Calculated properties

Within r²SCAN+rVV10, non-polar orthorhombic (Pbcn) ZrO2 with Sc on 6.25% of the cation sites and Cl on 3.12% of the anion sites (stress-free, one quasi-random Zr30Sc2O62Cl2 cell) is found to have a volume per cation site of 37.15 Å³.
Ag-doped polar orthorhombic Hf0.5Zr0.5O2 (Pca2₁) with Ag on 6.25% of cation sites and charge-compensating vacancies on 4.69% of O sites (zero stress, one Hf15Zr15Ag2O61 special quasirandom structure (SQS)) was studied in r²SCAN+rVV10, where its volume per cation site equals 33.67 Å³ and its mean polar displacement of the anions from their fluorite sites equals 0.226 Å.
antipolar Pbca-Hf0.5Zr0.5O2 with 12.5% of the host cations replaced by aluminum and 6.25% by molybdenum (zero stress, one Hf13Zr13Al4Mo2O64 special quasirandom structure (SQS)) was studied in r²SCAN+rVV10, where its volume per cation site equals 32.34 Å³.
Within r²SCAN+rVV10, Y,H-codoped polar orthorhombic ZrO2 (Pca2₁) with Y on 6.25% of cation sites and H on 3.12% of anion sites (stress-free, one Zr30Y2O62H2 SQS, homogeneous ferroelectric reversal along the tetragonal-mediated path) is found to have a volume per cation site (at the transition state) of 34.21 Å³ and a theoretical band gap (at the transition state) of 4.5 eV.
Within r²SCAN+rVV10, Pca2₁ HfO2 with 6.25% Sn on the cation sites ((111) film with εxx = εyy = -2% in the film plane, one Hf30Sn2O64 SQS supercell, homogeneous reversal via space group Pbcm, O atoms traversing the cation planes) is found to have a volume per cation site (at the transition state) of 31.81 Å³ and a theoretical band gap (at the transition state) of 4.6 eV.
Within r²SCAN+rVV10, wurtzite-structure GaN containing 12.5 at.% beryllium and 12.5 at.% silicon relative to total cations (σ = 0, Ga36Be6Si6N48 SQS (one configuration), homogeneous P reversal, wurtzite → h-BN-like → inverted wurtzite) is found to have a volume per cation site (at the transition state) of 20.93 Å³, a c/a ratio (at the transition state) of 1.462 and a theoretical band gap (at the transition state) of 1.9 eV.
layered hexagonal AlN alloyed with Zn and W (12.5% and 4.17% of the cation sublattice, respectively), flat layers imposed (zero stress, one Al40Zn6W2N48 special quasirandom structure (SQS)) was studied in r²SCAN+rVV10, where its volume per cation site equals 20.16 Å³ and its c/a ratio equals 1.280.
Ba-doped polar orthorhombic HfO2 (Pca2₁) with Ba on 6.25% of cation sites and charge-compensating vacancies on 3.12% of O sites ((111) film with εxx = εyy = -2% in the film plane, one Hf30Ba2O62 SQS supercell, homogeneous reversal via space group Pbcm, O atoms traversing the cation planes) was studied in r²SCAN+rVV10, where its volume per cation site (at the transition state) equals 32.79 Å³ and its theoretical band gap (at the transition state) equals 4.1 eV.
anion-doped polar o-ZrO2 with 3.12% of the anion sites occupied by C and 3.12% of the O sites vacant as charge compensation (no applied stress or strain, modeled with a Zr32C2O60 cell) was studied in r²SCAN+rVV10, where its volume per cation site equals 34.06 Å³ and its mean polar displacement of the anions from their fluorite sites equals 0.240 Å.
Within r²SCAN+rVV10, tetragonal (P42/nmc) HfO2 with Y on 12.5% of the cation sites and compensating vacancies on 3.12% of the O sites (clamped to the polar phase's (111) plane at -2% biaxial strain, in its own lowest orientation, one quasi-random Hf28Y4O62 cell) (remark: the tetragonal cell is distorted, and is tetragonal only on average) is found to have a volume per cation site of 33.03 Å³ and a mean in-plane stress (positive if tensile) of -3.5 GPa.
Within r²SCAN+rVV10, non-polar orthorhombic (Pbcn) HfO2 with Al on 6.25% of the cation sites and H on 3.12% of the anion sites (stress-free, one quasi-random Hf30Al2O62H2 cell) is found to have a volume per cation site of 35.89 Å³.
layered hexagonal AlN alloyed with Ca and Hf (16.7% and 16.7% of the cation sublattice, respectively), flat layers imposed (lattice-matched in plane to wurtzite (0001), biaxially strained by -1%, one SQS supercell (Al32Ca8Hf8N48)) was studied in r²SCAN+rVV10, where its volume per cation site equals 21.76 Å³, its c/a ratio equals 1.444 and its mean in-plane stress (positive if tensile) equals -26.0 GPa.
wurtzite-structure GaN containing 8.33 at.% magnesium and 8.33 at.% hafnium relative to total cations ((0001) film, 0% biaxial strain, one Ga40Mg4Hf4N48 SQS, lowest-barrier unconstrained switching path found, 48 f.u.) was studied in r²SCAN+rVV10, where its volume per cation site (at the transition state) equals 23.85 Å³, its c/a ratio (at the transition state) equals 1.636 and its theoretical band gap (at the transition state) equals 2.1 eV.
Within r²SCAN+rVV10, wurtzite-structure AlN containing 8.33 at.% magnesium and 8.33 at.% zirconium relative to total cations ((0001) film, +2% biaxial strain, one Al40Mg4Zr4N48 SQS, lowest-barrier unconstrained switching path found, 48 f.u.) is found to have a volume per cation site (at the transition state) of 22.39 Å³, a c/a ratio (at the transition state) of 1.523 and a theoretical band gap (at the transition state) of 2.6 eV.
rock salt-type GaN:Cr (8.33% of cations) (zero stress, one Ga44Cr4N48 special quasirandom structure (SQS)) was studied in r²SCAN+rVV10 (remark: an electronic state is unsure), where its volume per cation site equals 18.61 Å³ and its net spin moment of the cell (from a start with parallel spins) equals 12 μB.
Within r²SCAN+rVV10, antipolar Pbca-Hf0.5Zr0.5O2 with 6.25% of the host cations replaced by lanthanum and 3.12% by tungsten (zero stress, one Zr15Hf14La2WO64 special quasirandom structure (SQS)) is found to have a volume per cation site of 33.93 Å³.
Within r²SCAN+rVV10, Pca2₁ Hf0.25Zr0.75O2 with 3.12% Ti on the cation sites (0 GPa, one Zr24Hf7TiO64 quasirandom supercell, spatially uniform +P to −P switching, cross-plane oxygen motion through Pbcm) is found to have a volume per cation site (at the transition state) of 32.73 Å³ and a theoretical band gap (at the transition state) of 3.6 eV.
polar orthorhombic (Pca21) HfO2 with La on 6.25% of the cation sites and compensating vacancies on 1.56% of the O sites, with the dopants filling adjacent cation planes in turn, normal to the polar phase's b axis (stress-free, Hf30La2O63 cell) was studied in r²SCAN+rVV10, where its volume per cation site equals 33.78 Å³ and its mean polar displacement of the anions from their fluorite sites equals 0.276 Å.
Mg-doped polar orthorhombic ZrO2 (Pca2₁) with Mg on 6.25% of cation sites and charge-compensating vacancies on 3.12% of O sites ((001) film, 0% biaxial strain, one Zr30Mg2O62 SQS, lowest-barrier unconstrained switching path found, 32 f.u.) was studied in r²SCAN+rVV10 (remark: the polar phase is strongly distorted), where its volume per cation site (at the transition state) equals 33.78 Å³ and its theoretical band gap (at the transition state) equals 4.4 eV.
lithium and yttrium co-doped zinc blende ZnO, 8.33 at.% Li and 8.33 at.% Y on the cation sublattice (zero stress, one Zn40Li4Y4O48 special quasirandom structure (SQS)) was studied in r²SCAN+rVV10, where its volume per cation site equals 23.95 Å³.
Within r²SCAN+rVV10, the zinc-blende phase of GaN in which calcium substitution for 18.8% of the cations is compensated by vacancies on 6.25% of the nitrogen sublattice (zero stress, one Ga39Ca9N45 special quasirandom structure (SQS)) is found to have a volume per cation site of 24.58 Å³.
Within r²SCAN+rVV10, Ca-doped tetragonal (P42/nmc) Hf0.75Zr0.25O2 with Ca on 6.25% of cation sites and compensating vacancies on 3.12% of O sites (zero stress, one Hf23Zr7Ca2O62 special quasirandom structure (SQS)) (remark: the tetragonal cell is distorted, and is tetragonal only on average) is found to have a volume per cation site of 33.35 Å³.
Within r²SCAN+rVV10, anion-doped polar o-ZrO2 with 3.12% of the anion sites occupied by N and 1.56% of the O sites vacant as charge compensation ((001) film, biaxial strain of 0%, Zr32O61N2 cell, uniform switching where the spacer layers take over the polar role and vice versa) is found to have a volume per cation site (at the transition state) of 34.06 Å³ and a theoretical band gap (at the transition state) of 3.5 eV.
wurtzite ZnO containing 25 at.% beryllium relative to total cations ((0001) film, -3% biaxial strain, one Zn36Be12O48 SQS, lowest-barrier unconstrained switching path found, 48 f.u.) was studied in r²SCAN+rVV10, where its volume per cation site (at the transition state) equals 20.77 Å³, its c/a ratio (at the transition state) equals 1.784 and its theoretical band gap (at the transition state) equals 2.0 eV.